Simulation summary

Formula  Symmetry  Case  Method  Remark  Lattice thermal conductivity κ_L of an individual 100 nm crystallite along the a axis [W/m-K]  b-axis κ_ph within one 100 nm crystallite [W/m-K]  Lattice thermal conductivity κ_L of an individual 100 nm crystallite along the c axis [W/m-K]
BiRh3O6  Cmmm  at T = 300 K  r2SCAN meta-GGA  metallic, and in good metals electrons carry most of the heat; the lattice part leaves out scattering by electrons, so may be too high  8.2  8.2  11
BaSm2O4  Pnma  at T = 600 K  r2SCAN meta-GGA  -  1.4  2.8  1.3
MgHgSi2P4  I-4  at T = 300 K  r2SCAN meta-GGA  -  3.6  3.6  2.9
InTa7O19  P-6c2  at 300 K  r2SCAN meta-GGA  -  1.3  1.3  1.8